DFT results

| Crystal | System | Functional | Remark | Mean Born effective charge Z*_aa of H [e] | bb component of the Born effective charge tensor averaged over H sites [e] | ⟨Z*_cc⟩ of H [e] |
|---|---|---|---|---|---|---|
| perovskite SrZrO3 with 1 Al for Zr and 1 interstitial H in 8 formula units | lowest arrangement found, stress-free, space group P1, pseudocubic axes a ≤ b ≤ c | PBEsol on r2SCAN+rVV10 geometries | not checked against measurements | 1.24 | 0.32 | 0.29 |
| 8-formula-unit perovskite SrZrO3 cell containing 1 Y in place of Zr and 1 H on interstitial sites | most favorable arrangement found, cell and ions relaxed, space group P1, referred to pseudo-cubic axes a ≤ b ≤ c | PBEsol on r2SCAN+rVV10 geometries | not checked against measurements | 1.30 | 0.33 | 0.28 |